Simulation summary

Task: estimate the r2SCAN+rVV10//rev-vdW-DF2 result for *CHCHCHCHCCHC + *O → *CCHCHCHCCHC + *OH on Rh(111) (remark: not checked against measurements; the slab's lower magnetic state isn't used).
Answer: reaction energy with each species adsorbed separately 0.00 eV

Q: What does ωB97M-V//r2SCAN+rVV10 give for the reaction Mo(PhEt)(PhEt·H)* + H2 → MoH(PhEt)(PhEt·H)* + H* (with that H on an atom that held the fragment) on amorphous SiO2 with 4.1 OH per nm², carrying the product of O-H* + Mo(PhEt)2 → O-Mo(PhEt)(PhEt·H)* (1.45 nm² cell) (remark: not checked against measurements; a product has no bond to the surface, and might desorb; a structure isn't fully relaxed; one patch of a glass that a learned potential made; other bonds change too; the precursor's own reaction is doubtful; the slab has a lower form)?
A: The ΔE_rxn (separated reactants → adsorbed products) is -0.09 eV.

Task: estimate the HSE06-D3(BJ)//r2SCAN+rVV10 result for the reaction SiH3Me → SiCH5* + H* (SiH3Me = methylsilane) on clean silicon (100) surface with p(2×2) ordering of buckled dimers (simulation cell cross-section 1.18 nm²) (remark: not checked against measurements).
Answer: ΔE_rxn (separated reactants → adsorbed products) -2.16 eV

Task: estimate the optB88-vdW//rev-vdW-DF2 result for *CH3CH2CH2C → *CH3CH2CHC + *H over Ru(10-11) (remark: not checked against measurements).
Answer: reaction energy with each species adsorbed separately 0.00 eV